Calculated properties

Calculations on β-titanium tribromide (at 2 gigapascals) with MS-PBEl (remark: doubtful: the k-mesh, or the interpolation on it, may be too coarse) yield an electronic DOS in a window of about ±0.2 eV centered on the Fermi energy of 0.497 states/eV per atom, a DOS spin polarization near E_F of 45.96 % and a highest spin magnetic moment among all atomic sites of 0.143 μ_B.
With DFT (PBEsol), we obtain for NiRh2Ga3 (space group P4/mmm) a ρ(300 K) of 26 uOhm cm.
With revM06, we obtain for CuF3 (copper(III) fluoride) (space group C2/m) (-1.6% (001) biaxial strain) a highest spin magnetic moment among all atomic sites of 1.255 μ_B.
Calculations on BeSe (beryllium selenide) (space group P-3m1) with RPA@r2SCAN yield a total energy per atom referenced to the zinc-blende (B3) structure of 124.8 meV atom⁻¹.